First-principles data

According to HISS, In on the P site in zinc-blende InP in F-43m, #216 (spin state with total moment 2 μB for defect charge 0 and 1 μB for defect charge -1) (remark: this method missed its lab check) has an acceptor ionization energy (−1/0) of 1.15 eV and a (−1/0) CTL below the CBM of 0.58 eV. According to DD-PBE0 on HSE06 geometries, Cl incorporated on the O sublattice next to Ca incorporated on the Zr sublattice in monoclinic ZrO2 in P2_1/c, #14 (charge -2, spin 1/2, on the O site with 3 Zr at a mean 2.09 Å, about C1 symmetry, nucleus: Zr with 7 O at 2.07 to 2.29 Å, 3.11 Å from the atom with the most spin) (remark: not checked against measurements) has a ⁹¹Zr nuclear quadrupole coupling constant (NQCC) of 11.4 MHz. At the optB88-vdW on rev-vdW-DF2 geometries level, an ordered monolayer of the carboxylic acid C9H18O2 (R-COOH → RCOO* + ½ H2, R = octyl) on bare β-Mo2N-type tetragonal W2N(001) (5.46 molecules/nm², 1 per cell) (remark: this kind of calculation missed its lab check; such changes were mostly too negative; noisy by about 0.05 eV) shows a Φ_coated − Φ_uncoated of -1.52 eV. According to RPBE on r2SCAN geometries, Ru-site Hf in amorphous Ru50Ti50 (averaged over the different sites) (remark: the same calculation in r2SCAN missed its lab check; a learned potential made the glass; some hops end in hardly any well; only 2 sites gave a value; sites were chosen for an easy hop of the host's atom) has a difference in vacancy-mediated diffusion activation energy from Ru self-diffusion, taken as barrier difference less vacancy binding energy of -0.14 eV.